CdGaF5·7H2O in P-1; r²SCAN+rVV10; m_e*: 0.52 m_0